Calculated properties

According to PBEsol, Sr3GaO (Pm-3m) has a ΔHf of -1.27 eV atom⁻¹. According to r2SCAN, HfNbSnC (P-3m1) has a volume per atom of 16.6 Å³/atom. At the r2SCAN level, scandium orthoaluminate (Pmn21) shows a ΔHf of -3.29 eV atom⁻¹. At the HISS level, Cu3MoN4 (Pmn21) shows a volume per atom of 11.2 Å³/atom. At the r2SCAN level, Pb3GeO6 (R-3) (remark: without LO-TO splitting) shows an ω_max(Γ) of 670 1/cm. At the PBEsol level, TaNb3C2P2 (P3m1) shows a density of states N(E) averaged over approximately EF ± 0.2 eV of 0.323 states/eV per atom. According to LDA, Rb2SCl4IBr (I4) (cell parameters taken from K2SCl4IBr) has a calculated lowest direct bandgap of 1.637 eV. According to AM05, Sc2MnAuC (P4/mmm) (remark: not the ground state) has a magnetization M of 0.46 μB/atom. According to r²SCAN+rVV10, PtMnTe4 (P2/m) (remark: not the ground state) has a volume per atom of 25.8 Å³/atom. According to revTPSS, Ga2BP3 (P3m1) (cell parameters taken from Ga2BAs3) has a calculated band-gap energy of 0.72 eV. At the PET-OMat-S (machine-learned potential) level, CaAgGaSe2S (P1) shows a Hill shear modulus of 14.17 GPa, a Hill Young's modulus EH of 38.43 GPa, a VRH Poisson's ratio of 0.356, a longitudinal sound speed in the polycrystalline material of 3.761 km s⁻¹, a polycrystalline shear wave velocity of 1.778 km s⁻¹ and an elastic Debye temperature θD of 203.2 K. At the r²SCAN+D3(BJ) level, Sb2SeSTe (Cc) (remark: doubtful: it includes the strain energy of another functional's geometry) shows a ΔHf of -0.18 eV atom⁻¹. At the HSE06 level, Au3AsS4 (Pmn21) (remark: doubtful: it relaxed to a cell whose proportions differ from the given one's by over 8%) shows a me* of 2.43 m₀. According to HSE06, Ru3Al (Fm-3m) (cell parameters taken from Fe3Al) has a calculated band-gap energy of 0.00 eV. At the r2SCAN level, Mg4RhAg (P4/mmm) (remark: without LO-TO splitting) shows an ω_max(Γ) of 342 1/cm. According to PBEsol, Ge3Si2C (P3m1) (+0.8% biaxial strain parallel to (11-20)) has a volume per atom of 18.3 Å³/atom. According to r2SCAN, V4MgC2Sb (P-6m2) has a density of states N(E) averaged over approximately EF ± 0.2 eV of 0.715 states/eV per atom. According to WC, TlCu2Bi (Pmmn) has a density of states N(E) averaged over approximately EF ± 0.2 eV of 0.380 states/eV per atom. At the HLE17 level, Nb2SnS3Se3 (P3m1) shows a calculated band-gap energy of 0.00 eV. According to PBEsol, YInS2 (R-3m) (cell parameters taken from ScInS2) has a minimum optical phonon frequency ω_min at the Γ point (imaginary modes negative) of 67.00 1/cm. At the WC level, Sc3Au (Pm-3n) shows a density of states N(E) averaged over approximately EF ± 0.2 eV of 1.539 states/eV per atom. At the PET-OMAD-S (machine-learned potential) level, GaB2NP2 (P3m1) (remark: without LO-TO splitting) shows an ω_max(Γ) of 892 1/cm. At the r2SCAN level, MgTiZn (P4/nmm) shows a density of states N(E) averaged over approximately EF ± 0.2 eV of 0.595 states/eV per atom, an isotropically averaged Drude plasma energy of 3.894 eV, a ħω_p,ab of 4.335 eV, a Drude plasma energy ħω_p along the c axis of 2.811 eV, a ρ × λ (directional average) of 14.40 10⁻¹⁶ Ω m² and a product of resistivity and electron mean free path in the ab plane of 12.09 10⁻¹⁶ Ω m². According to mBEEF, NbCoNiAl (F-43m) (under an applied pressure of 3 GPa) has a density of states N(E) averaged over approximately EF ± 0.2 eV of 0.636 states/eV per atom, an average Fermi velocity of 3.104 10⁵ m/s, a near-EF spin polarization of -49.85 % and a largest local spin magnetic moment μ_spin of 1.442 μB. At the r2SCAN level, Cd4ZnS3Te2 (R3m) shows a calculated band-gap energy of 0.22 eV. At the PBEsol level, Na2In3Br5 (C2/m) (remark: without LO-TO splitting) shows an ω_max(Γ) of 157 1/cm. At the MS0 level, Pr2Sn2O5S2 (I4/mmm) (cell parameters taken from Pr2Ti2O5S2) shows a density of states N(E) averaged over approximately EF ± 0.4 eV of 0.497 states/eV per atom, a near-EF spin polarization of 99.82 % and a largest local spin magnetic moment μ_spin of 1.893 μB. According to mBJ, C40 chromium disilicide (P6222) (uniaxial strain ε = +4.5% along [11-20]) has a calculated lowest direct bandgap of 0.616 eV. When unstrained CrSi2 (P6222) is measured, the smallest direct gap is 0.67 eV (optical absorption). At the r2SCAN level, La6Sb2Se3S (C2) shows a volume per atom of 30.3 Å³/atom. According to r2SCAN, Zr2As (I4/mmm) (uniaxial strain ε = +2% along [001]) (remark: without LO-TO splitting) has an ω_max(Γ) of 287 1/cm. At the PBEsol level, Mg3Sc4Al (P4/mmm) shows a ΔHf of -0.15 eV atom⁻¹. At the PBEsol level, MgNiZn (Imma) shows a volume per atom of 14.0 Å³/atom.